BaAl₄S₇ (space group Pmn2₁), (110) surface, Al-terminated, with S beneath by r2SCAN → occupied surface-state level above the bulk VBM 0.72 eV, direction-averaged surface stress (tensile positive) 0.4 N/m
defect chalcopyrite CdAl₂Te₄, Cd vacancy, in the growth environment that most promotes this defect by r2SCAN+rVV10 with HSE06 band edges → midgap formation energy 0.52 eV